At the LAK ΔSCF on r²SCAN geometries level, an O atom (bonded to 4 Al at 1.84 to 2.08 Å; 2.5 Å from the defect's centre; 4.4 Å into the amorphous Al2O3 from the electrode's outer plane) at an O vacancy (3.7 Å into the amorphous Al2O3 from the electrode's outer plane) in a stack of a-Al<sub>2</sub>O<sub>3</sub> between two Mo(110) contacts (6.2 extra O/nm²) (remark: atoms' shifts narrowly missed their lab check; one small model of the interface; the stack has a lower, rebuilt form) shows a ΔE<sub>B</sub>(O 1s) relative to the same atom in the defect-free system of 0.04 eV. According to HSE06 ΔSCF on r²SCAN+rVV10 geometries, an O atom (bonded to H and C; donating an H bond to O) of intact adsorbed acetic acid on bare bixbyite In2O3(111) (coverage 0.56 per nm²) (remark: not checked against measurements; at best metastable, as a reacted form is lower) has a XPS chemical shift of O 1s vs. O bonded to H and C in the free AcOH molecule of -3.17 eV. At the r²SCAN ΔSCF level, an Y–Mg defect pair (Y<sub>Hf</sub>–Mg<sub>Hf</sub>) in ordered Hf<sub>0.5</sub>Zr<sub>0.5</sub>O<sub>2</sub> (Pc) (polar orthorhombic phase, Hf and Zr in alternate (001) planes, charge -1, atom: O with 1 O at 1.51 Å, 1 Mg at 1.99 Å, 1 Zr at 2.22 Å and 1 Y at 3.05 Å, 2.0 Å from the defect) (remark: such values missed their lab check) shows an O 1s BE shift referenced to the same crystallographic site in the pristine host of 2.15 eV, a ΔE<sub>B</sub>(O 1s) relative to the perfect-crystal O site average of 1.93 eV, an initial-state component of the oxygen 1s XPS chemical shift, referenced to the same crystallographic site in the defect-free host of 1.99 eV and a ΔE<sub>B</sub>(O 1s) due to final-state effects (vs. the same site in the pristine host) of 0.16 eV. At the PBEsol ΔSCF on r²SCAN+rVV10 geometries level, an O atom (in a molecule with no bond to the surface; bonded to H and C; accepting an H bond from N, donating an H bond to N) of intact adsorbed BuOH on β-Si3N4(0001) with 6.0 NH2 and 6.0 NH per nm² (coverage 0.67 per nm²) (remark: not checked against measurements) shows a core-level O 1s binding-energy shift (relative to O bonded to H and C in gaseous BuOH) of -2.56 eV.